Simulation summary

formula	symmetry	functional	remark	energy of mixing from ZrSn3Se8 and ZrTi3Se8 in the P2/m structure [meV/atom]
ZrTi2SnSe8	P2, no. 3	DFT-LDA	doubtful: it includes the strain energy of another functional's geometry	31.53